Computed values

Ta3NiSi2C in Fd-3m, ISPIN = 1 by r²SCAN => formation energy per atom -0.61 eV atom⁻¹
Cs2AgGaC6 in Amm2 by r²SCAN => formation energy per atom 0.40 eV atom⁻¹
Pb3Bi2Te6 in R-3m by r2SCAN+rVV10 => formation energy per atom -0.39 eV atom⁻¹
YScAl4 in F-43m by PBEsol => formation energy per atom -0.51 eV atom⁻¹